Within r2SCAN+rVV10, a parallel bilayer of BN in Ab Ab stacking (strain: +1% biaxial, stacking order: bottom → top, anions: uppercase) (remark: not checked against measurements) is found to have an energy relative to Ab Bc stacking of 29.32 meV per unit cell and an interlayer spacing between the facing atomic planes of 3.589 Å.